First-principles data

rev-vdW-DF2 gives Mn2Fe5Ni [P4mm, No. 99] a net magnetic moment of 1.82 μB per atom.

DFT-PBEsol gives Ti4CoCu8Al3 [P4/mmm, No. 123] a net magnetic moment of 0.22 μB per atom.

optPBE-vdW predicts that Pt4Ni5 [I4/mmm, No. 139] has a net magnetic moment of 0.45 μB per atom.

DFT (LDA) predicts that Ir3PtNi2 [P3m1, No. 156] has a net magnetic moment of 0.21 μB per atom.

LAK predicts that NaMnSb2 [P4/nmm, No. 129] has a net magnetic moment of 0.00 μB per atom.

DFT-PBEsol gives Co3RuPtNi3 [Fmmm, No. 69] a net magnetic moment of 0.93 μB per atom.

DFT-PBEsol predicts that Sr2FeAsO6 [I4/m] (spins alternating (110) planes) has a net magnetic moment of 0.00 μB per atom.

DFT (r2SCAN) predicts that Sr2CuF6 [Cmce, No. 64] has a net magnetic moment of 0.11 μB per atom.

PBEsol+SOC predicts that SnMn2F6 [P-31m, No. 162] has a net magnetic moment of 1.11 μB per atom.

DFT-PBEsol gives FeCo2Ga3 [P4/mmm] (+3% biaxial strain in the (001) plane, other dimensions held) a net magnetic moment of 0.03 μB per atom.

vdW-DF-cx gives Ag2CoSiTe4 [I-42m, No. 121] (+1.6% (001) biaxial strain) a net magnetic moment of 0.36 μB per atom.

DFT-PBEsol predicts that Fe2CoNiGe8 [Immm, No. 71] (-0.8% (010) biaxial strain) has a net magnetic moment of 0.10 μB per atom.

DFT (r2SCAN) predicts that Zr3Co3Zn2Hg [Amm2, No. 38] (Pm atomic arrangement with 50% mixed pairs) has a net magnetic moment of 0.23 μB per atom.

In experiments on NbCo2Al (Fm-3m) at ambient pressure, the saturation moment per atom is 0.338 μB (at 4.2 or 5 K). PBEsol+SOC predicts that Heusler NbCo2Al (under 8 GPa pressure) (remark: doubtful: the smearing may have much effect on the result) has a net magnetic moment of 0.49 μB per atom.

MGGAC gives Co2P2O7 (cobalt(II) pyrophosphate) [P21/c, No. 14] a net magnetic moment of 0.55 μB per atom.

DFT-PBEsol gives Co3Au2AgPb2 [Amm2, No. 38] a net magnetic moment of 0.61 μB per atom.

r²SCAN+rVV10 predicts that TiVS2Se2 [P-6m2, No. 187] has a net magnetic moment of 0.17 μB per atom.

DFT-PBEsol predicts that CaCuFeGe2 [I-4m2, No. 119] (-1.2% (001) biaxial strain) (remark: not the ground state) has a net magnetic moment of 0.41 μB per atom.

r²SCAN-L gives FeRhPdMn [I-4m2, No. 119] a net magnetic moment of 0.07 μB per atom.

DFT (r2SCAN) gives Pb2Cr3As2O2 [I-4m2, No. 119] a net magnetic moment of 0.36 μB per atom.

DFT-PBEsol predicts that VMo2O8 [C2/m, No. 12] (cell parameters taken from TaMo2O8) has a net magnetic moment of 0.09 μB per atom.

BLYP gives CoCu7 [P-6m2, No. 187] a net magnetic moment of 0.14 μB per atom.

DFT (r2SCAN) predicts that BaFe4O7 [P63/m, No. 176] (+2.25% uniaxial deformation along [1-100], cell otherwise fixed) (remark: not the ground state) has a net magnetic moment of 1.67 μB per atom.

PBEsol+SOC predicts that MnPt15 [Pm-3m, No. 221] has a net magnetic moment of 0.23 μB per atom.